At the PET-OMat-S (machine-learned potential) level, WSnS4 (space group Imma) shows a formation energy of -0.4 eV/atom.

According to optB88-vdW, ordered Ga0.8Al0.2Sb (space group R3m) has a formation energy of -0.2 eV/atom.

At the PET-MAD-S 1.6 (machine-learned potential) level, Cs2AgBiSb2 (space group P-4m2) shows a formation energy of -0.4 eV/atom.

According to revPBE, TaSi7C8 (space group P3m1) (remark: doubtful: it includes the strain energy of another functional's geometry) has a formation energy of -0.1 eV/atom.

According to LDA, Ti2VS2Se4 (space group P3m1) (remark: doubtful: it includes the strain energy of another functional's geometry) has a formation energy of -1.1 eV/atom.

At the LDA level, NiO2 (space group R-3m) (started as C2/m) shows a formation energy of -1.0 eV/atom.

According to GGA-PBEsol, ordered Ta0.5Nb0.5N (space group P4/mmm) has a formation energy of -1.1 eV/atom.

At the GGA-PBE level, Mg4Pr5Mn2 (space group Pbam) shows a formation energy of 0.1 eV/atom.

According to LDA, In3GaTeSe3 (space group P3m1) (remark: doubtful: it includes the strain energy of another functional's geometry) has a formation energy of -0.4 eV/atom.

At the MACE-MPA-0 (machine-learned potential) level, ordered Hf0.5Zr0.5O2 (space group P2_1) shows a formation energy of -3.6 eV/atom.

According to PBE+D3, AuAlF4 (space group Cmmm) (remark: doubtful: it includes the strain energy of another functional's geometry) has a formation energy of -2.3 eV/atom.

At the PET-OMat-S (machine-learned potential) level, Ti3Si3N8 (space group P-6) shows a formation energy of -1.2 eV/atom.